Calculated properties

Calculations on the gas-phase protolysis MoCp2Cl2 + HCOOH → Mo(HCOO)Cp2Cl + HCl with PBE0-D3(BJ)//ωB97X-D3(BJ) (remark: the same calculation in ωB97M-V missed its lab check on activation energies; spin-contaminated) yield an activation enthalpy at 298 K (from separated reactants, singlet path) of 73.0 kJ/mol.
Calculations on P6_3mc ZnO with a substitutional Y_Zn concentration of 5.9×10²⁰ cm⁻³ (1.39% of Zn sites) (periodically repeated neutral dopants, lattice constants fixed at the undoped r2SCAN values, no SOC) with r2SCAN (remark: not checked against measurements) yield a Fermi level above the conduction band edge (undoped host with as many electrons in jellium) of 0.872 eV.
With harmonic transition-state theory on RPBE//rev-vdW-DF2, we obtain for the reaction Ni(EtCp)* → Ni(cyclo[C(CHCH3)CHCHCHCH])* + H* on Al-terminated Ni2Al3(10-11) a log10 of the forward rate constant in s⁻¹ (200 °C) of 2.7, a log10 of the forward rate constant in s⁻¹ (300 °C) of 4.5, a log10 of the forward rate constant in s⁻¹ (400 °C) of 5.8 and a log10 of the backward rate constant in s⁻¹ (300 °C, per site at unit coverages) of 3.7.
With RPBE//r²SCAN+rVV10, we obtain for the reaction O-H* + O-Zr(NMe2)3* → (O)2Zr(NMe2)2* + HNMe2 (later ligand exchange; following O-H* + Zr(NMe2)4 → O-Zr(NMe2)3* + HNMe2; the grafted Zr is bonded to two O of the surface) on hydroxylated monoclinic HfO2(-111), with 2.3 terminal OH and 2.3 bridging OH per nm² (1.31 nm² cell) (remark: r2SCAN+rVV10 missed its lab check on barriers; other bonds change too) a reverse barrier (from the adsorbed products) of 1.18 eV.
Calculations on an O atom (bonded to 1 Ga and 2 Zn; 3.23 Å from the defect) at an O vacancy (charge 0; the missing O was bonded to 1 Ga and 2 Zn; nearest metals Ga at 1.5 Å, Zn at 1.6 Å, Zn at 1.8 Å, Zn at 2.9 Å and Zn at 3.8 Å) in amorphous Ga-Zn oxide (Ga:Zn = 1:1) with r2SCAN (remark: not checked against measurements; a learned potential made the glass; with the core hole its sign may differ) yield an initial-state O 1s binding-energy shift (relative to its element's mean in the defect-free film) of -0.64 eV and an initial-state O 1s binding-energy shift (relative to the same atom without the defect) of 0.11 eV.
Calculations on C on In's site in wurtzite InN (P63mc) (charge +1, C relaxed off the site, no free-carrier scattering, 1e20 defects/cm³, averaged over directions) with PBEsol (partly with r²SCAN force constants) + T-matrix and Boltzmann transport (remark: the same calculation in r2SCAN missed its lab check on dopants that give free carriers; from a small supercell, whose images affect the defect strongly; the host's gap nearly or wholly closes in this functional) yield a lattice thermal conductivity at 300 K (with only the defect's mass change) of 66.1 W/(m K).
Calculations on an O atom (neighbours Ga at 1.81 Å (which has 4 O), Ga at 1.87 Å (4 O), Ga at 1.92 Å (5 O)) in amorphous ternary oxide containing gallium and zinc in a mole ratio of 2 to 1 (melt-quench model no. 7, without defects) with HSE06 ΔSCF on r²SCAN geometries (remark: not checked against measurements; a learned potential made the glass) yield a core-level O 1s binding-energy shift (relative to its element's mean in the defect-free film) of -0.05 eV.
With PBEsol ΔSCF on r²SCAN+rVV10 geometries, we obtain for a Cl atom (bonded to Hf; one of 2 alike) of intact adsorbed HfCl4 on bare (10$\bar{1}$0) β-Si$_{3}$N$_{4}$ (adsorbate coverage of 0.76 per nm²) (remark: not checked against measurements; partly dissociated, with a bond stretched by over 18%; at best metastable, as a reacted form is lower) a core-level Cl 2p3/2 binding-energy shift (relative to Cl bonded to Hf in gaseous HfCl4) of -1.03 eV.
With r2SCAN, we obtain for Na_i in amorphous W$_{64}$B$_{20}$N$_{16}$ (largest-void insertion with ionic relaxation, mean of the per-site values) (remark: a learned potential made the glass) a Bader charge of Na (at the easiest hop's saddle) of 0.74 e, a Bader volume of Na (at the easiest hop's saddle) of 6.4 Å³, a magnetic moment of Na (at the easiest hop's saddle) of 0 μB and a distance from Na to its nearest atom (at the easiest hop's saddle) of 2.18 Å.
Calculations on a substitutional In impurity at the Mg site in MgZn$_{7}$Se$_{8}$ (magnesium zinc selenide) (No. 216) (ordered phase of the alloy) with HSE06 (remark: this method missed its lab check) yield a highest stable charge of 1 e and a lowest stable charge of 0.00 e.
With r²SCAN on HSE06 geometries, we obtain for a defect pair of a substitutional S impurity at the O site and a substitutional Be impurity at the Ga site in monoclinic gallium sesquioxide (charge 0, spin 1/2, on the Ga site with 4 O at a mean 1.84 Å and the O site with 3 Ga at a mean 1.91 Å, about Cs symmetry, nucleus: O with 1 Be at 1.61 Å and 2 Ga at 1.84 to 1.93 Å, 2.81 Å from the atom with the most spin, mean of 2 alike) (remark: this charge is never the stable one; in a test radical the isotropic part was over 25% off the all-electron value) an isotropic ¹⁷O hyperfine coupling a of -12.8 MHz and an axial ¹⁷O hyperfine coupling b (A∥ = a + 2b) of -10.1 MHz.
Calculations on substitutional Sb on the As site at the Ga-core undissociated 60° dislocation in gallium monoarsenide (No. 216) (Burgers vector 1/2⟨110⟩, line along ⟨110⟩, glide plane (111), core structure: glide set, with a 5/7 ring and a single period, one defect per 16.0 Å of line) with r2SCAN yield a distance from Sb to its nearest atom (in the bulk, charge 0) of 2.59 Å, a Löwdin charge of Sb (in the bulk, charge 0) of 0.22 e and a relaxation volume (in the bulk, charge 0) of 11.3 Å³.
Calculations on O_i point defect near the interface of a-La$_{2}$O$_{3}$ on a-SiO$_{2}$ (at a depth of 3.2 Å in amorphous La$_{2}$O$_{3}$ from interface 1, bonded to 4 La + 1 O for q = +2 and to 4 La for q = -2) with TASK (remark: one site in one model; includes a wider rearrangement of the stack; the defect moves or rebonds away from this site; not converged with the cell's size; its depth differs with its charge; the same calculation in HSE06 missed its lab check) yield a transition level above valence band of amorphous La2O3 (+2/-2) of 0.88 eV.
With HSE06, we obtain for Sn on Ga's site next to Zn on Ga's site in InGaZnO4 (P2/m) (Ga and Zn ordered in rows, charge +1, spin 1/2, about C1 symmetry, nucleus: Zn with 4 O at 1.95 to 2.11 Å, part of the defect, 2.11 Å from the atom with the most spin) (remark: the isotropic part lacks core polarization) an isotropic ⁶⁷Zn hyperfine coupling a of -10.8 MHz and an axial ⁶⁷Zn hyperfine coupling b (A∥ = a + 2b) of -0.48 MHz.
Calculations on a defect pair of substitutional S and substitutional N in elemental silicon (charge 0, spin 1/2, about C3v symmetry, nucleus: S with 3 Si at 2.31 Å, part of the defect, 2.31 Å from the atom with the most spin) with DD-PBE0 on HSE06 geometries (remark: the cell is far too small for this state; sensitive to the k-mesh; the isotropic part lacks core polarization) yield an isotropic ³³S hyperfine coupling a of 126 MHz and an axial ³³S hyperfine coupling b (A∥ = a + 2b) of 1.02 MHz.
With optB86b-vdW on r²SCAN geometries, we obtain for vacancy-mediated migration of Ga in nickel disilicide (No. 225) (on the Si sublattice, in a pair with one Si vacancy) (remark: not checked against measurements; an upper bound; activation energies built on it missed their lab check) a migration barrier (in all three dimensions) of 1.16 eV and a top of the highest hop in which the guest moves (above the lowest guest-vacancy pair) of 0.61 eV.
With r²SCAN+rVV10 with HSE06 band edges, we obtain for Bi on Se's site in orthorhombic Sb2Se3 (Pnma) (on the 4c site with 3 Sb neighbours at a mean 2.87 Å, with the pure elements as reservoirs) (remark: a lower state may be missing; not checked against measurements) a formation energy with Fermi level in mid gap of 1.21 eV and a most stable charge with Fermi level in mid gap of 1 e.
With ωB97M-V/SMD//B3LYP-D4 with no outer waters, we obtain for [Zn(C$_{5}$H$_{10}$NO$_{2}$S)(H$_{2}$O)$_{3}$]+ (solvent: water) (octahedral, singlet, ligand bound by 1 amine N, 1 carboxyl O and 1 thioether S; ligand, in any protonation state: L-methioninate) a HOMO energy of -9.180 eV, a LUMO energy (may be a diffuse state) of 0.390 eV, a continuum solvation energy of -401.4 kJ/mol and a dipole moment (about the center of mass) of 19.24 D.
Calculations on a Si vacancy with added 3 H near the interface of SiO2 on 4H-SiC(11-20) (interface 1, 2.3 Å inside the 4H-SiC) with r2SCAN (remark: one site in one model; not checked against measurements) yield a binding energy (positive if bound) relative to 3 separate atoms of interstitial H 6.8 Å into the 4H-SiC (Fermi level at the CBM of 4H-SiC) of 8.26 eV.
With PBEsol on HSE06 geometries, we obtain for a defect pair of a substitutional Mg impurity at the Al site and a substitutional F impurity at the O site in α-aluminum(III) oxide (No. 167) (charge +1, spin 1/2, about C1 symmetry, nucleus: Al with 6 O at 1.85 to 1.95 Å, 1.94 Å from the atom with the most spin) (remark: HSE06, which gave the structure, may spread the hole too far; the isotropic part lacks core polarization) an isotropic ²⁷Al hyperfine coupling a of -10.5 MHz and an axial ²⁷Al hyperfine coupling b (A∥ = a + 2b) of 0.46 MHz.
With optB88-vdW on rev-vdW-DF2 geometries, we obtain for an ordered monolayer of the carboxylic acid C19H38O2 (R-COOH → RCOO* + ½ H2, R = octadecyl) on adsorbate-free Al(111) surface (4.15 molecules per square nanometre, with 2 in the computational cell) (remark: not checked against measurements; a thicker slab binds a little more weakly) a reaction energy per molecule (from the uncoated surface and the gas, negative if favourable) of -4.03 eV.
With r2SCAN, we obtain for an O atom (bonded to 2 In and 2 Ga; to 1 In and 2 Ga without the defect; 2.85 Å from the defect) at an O vacancy (charge +2; the missing O was bonded to 4 In; nearest metals In at 2.1 Å, In at 2.2 Å, In at 2.4 Å, In at 2.7 Å and In at 3.2 Å) in amorphous ternary oxide containing indium and gallium in a mole ratio of 2 to 1 (remark: such values missed their lab check; a learned potential made the glass; the sign means little, as η is near 1) a quadrupole coupling C_Q of ¹⁷O of -2.85 MHz and a field-gradient asymmetry η of 0.92.
Calculations on the band of the antisymmetric deformation of CH3 bonded to two Al (2 modes per cell) at the reacting site after the step O-SiMe3* + Al2Me6 → O-Al2Me5* + SiMe4 (earlier: SiMe3(NMe2) binds at O-H and loses NMe2 as HNMe2) on (101)-oriented alpha-cristobalite SiO$_{2}$ with 4.9 Q3 Si-OH surface sites per nm² (1.6 nm² supercell) with PBEsol (remark: not checked against measurements; the product may have lower forms) yield an infrared intensity (per cell, field normal to the surface) of 0.9 km/mol.
Calculations on the gas-phase dissociative ionization e⁻ + SeMe(SMe) → SeMe + SMe⁺ (rearranged) + 2 e⁻ with r²SCAN-D4//ωB97X-D3(BJ) (remark: not checked against measurements) yield a thermochemical threshold energy at 0 K of 10.33 eV.
Calculations on Ag at the Σ5 (210)[001] symmetric tilt grain boundary in bcc W (one solute atom per 0.90 nm²) with RPBE (remark: only its sign in r2SCAN was checked against measurements) yield a Rice-Wang change in the work of separation per solute atom (negative if embrittling) (solute at its most stable site on either fracture surface) of -2.05 eV.
Calculations on the aqueous cleavage of the B-O bond of B(OH)F-OSi(OH)3 (a cluster model of borosilicate glass) by H2F3⁻ (3 further explicit waters, etchant at 1 mol/L, associative path) with PBE0-D3(BJ)/SMD//B3LYP-D4 (remark: this method missed its lab check; the change with temperature is unreliable; rough, as its top isn't a saddle) yield a log10 of the Eyring rate per bond in s⁻¹ (80 °C, 1 mol/L of etchant) of 6.8.
With G0W0@ωB97X-D3(BJ)//ωB97X-D3(BJ), we obtain for gaseous Ir(CO)3 (name: tricarbonyliridium) (remark: not checked against measurements) a binding energy of occupied level 13 (counted from the highest, with levels of like energy grouped) of 19.9 eV and a binding energy of occupied level 14 (counted from the highest, with levels of like energy grouped) of 35.2 eV.
Calculations on Br bound to the N vacancy in TiAlN$_{2}$ (titanium aluminum nitride) (No. 141) (Br next to 3 Al, 3 Ti and 10 N, vacancy formation included, Br from HBr releasing H$_{2}$, removed N referenced to the pure element) with r²SCAN+rVV10 on rescaled r²SCAN geometries (remark: not checked against measurements) yield a solution energy (without zero-point energy) of 8.45 eV and a solution energy (with zero-point energy from r2SCAN) of 8.47 eV.
Calculations on a single Y adatom on Au(100) with RPBE (remark: the same calculation in r2SCAN+rVV10 missed its lab check on barriers; the adatom is metastable, as it's lower once it enters or rearranges the surface) yield a hopping diffusion barrier in the easiest direction of 0.693 eV and a barrier for exchange with a surface atom of 0.024 eV.
With rev-vdW-DF2, we obtain for a bilayer of H-WSTe (S-W-Te from the bottom) on H-WSTe (Te-W-S from the bottom) sliding from AbA BaB to AbA CbC stacking (stacking order: bottom → top, anions: uppercase) (remark: not checked against measurements; sensitive to the choice of valence shells) an interlayer binding energy (in AbA CbC stacking) of 22.24 meV/Å², a sliding barrier (out of AbA CbC stacking) of 17.52 meV per unit cell, a sliding barrier per area (out of AbA CbC stacking) of 1.806 meV/Å², a sliding barrier (out of AbA BaB stacking) of 14.27 meV per unit cell and a peak interlayer shear stress (out of AbA CbC stacking) of 489 MPa.
With r2SCAN, we obtain for vacancy-mediated migration of Rh in iridium(IV) oxide (No. 136) (on the Ir sublattice, in a pair with one Ir vacancy) a Bader charge of Rh (in the lowest state) of 1.60 e, a magnetic moment of Rh (in the lowest state) of 0 μB, a relaxation volume (in the lowest state) of -4.4 Å³ and a shortest Rh-O distance (in the lowest state) of 1.97 Å.
Calculations on the reaction N(surface) + 3 HF(g) → 3 F(surface) + NH3(g) on GaN(10$\bar{1}$0) from a bare start, with 4.1 N per nm² substituted, each by 3 F (surface unit cell of 0.99 nm²) with HSE06//r²SCAN+rVV10 (remark: not checked against measurements) yield a mean reaction energy (from zero up to this coverage) of -3.18 eV and a mean reaction energy (from 3.0 per nm² up to this coverage) of -2.74 eV.